- Ge(100)-(2×1) whose dimer atoms each bear one Cl, after 0.8 O per nm² have adsorbed, reaction H2O(g) → O(surface) + H2(g), 1.28 nm² surface cell: r2SCAN+rVV10 (remark: this method missed its lab check on metals; a rebuilt layer, which a real surface needn't reach) mean reaction energy (from zero up to this coverage) -0.15 eV
- Si(100) slab with I surface coverage of 6.8 atoms per square nanometre, built from the bare p(2×2) surface with buckled dimers, reaction I(g) → I(surface), 1.18 nm² surface cell: rev-vdW-DF2//r2SCAN+rVV10 (remark: r2SCAN+rVV10 missed its lab check on metals) mean reaction energy (from zero up to this coverage) -2.87 eV